Computed values

(101) Ag$_{16}$PbMg$_7$Ge$_8$O$_{32}$ surface [I$\bar{4}$, #82]
functional: r²SCAN
E$_{surf}$: 0.69 J/m²

YSc$_{15}$Ge$_{32}$ [Cm, #8], yttrium dissolved at low concentration
functional: r²SCAN
dopant heat of solution ΔH$_{sol}$: -1.83 eV
dopant solution enthalpy ΔH$_{sol}$ at the solid solubility limit: 0.24 eV
dopant relaxation volume: 8.6 Å³
vacancy–solute binding energy E$_b$: 0.06 eV

Li$_2$Ga$_3$SbO$_8$ [P4$_3$32, #212]
functional: r²SCAN
clamped-ion permittivity ε$_∞$ computed with the r2SCAN functional: 3.39

LaFeSi [P4/nmm]
functional: r²SCAN
ρ$_{calc}$: 5.98 g cm⁻³
energy relative to competing phases: 62 meV per atom
energy of cohesion: 4.90 eV atom⁻¹
DOS at E$_F$: 0.74 per eV per atom

SrMg$_2$Sb$_2$ [P$\bar{3}$m1, #164], carriers: electrons
functional: HSE
HSE06 minimum same-k energy spacing from the lowest conduction band to the next near the conduction band minimum (up to 5 eV): 1.11 eV

DyZrN2 [R-3m], neutral N vacancy
functional: r²SCAN
remark: 4f moments left out
vacancy-induced change in total magnetic moment: 0.00 μB

AgIn$_3$As$_2$Se$_2$ [P$\bar{4}$m2, #115], temperature: 300
functional: r²SCAN
four-phonon contribution to the total scattering rate of heat-carrying phonons at 300 K (BTE, r2SCAN): 31.2 %
phonon mean free path at 50% cumulative lattice thermal conductivity at 300 K (BTE, r2SCAN): 18.2 nm

(021) Os$_2$Ir surface [Cmcm, #63]
functional: r²SCAN
electron work function: 4.95 eV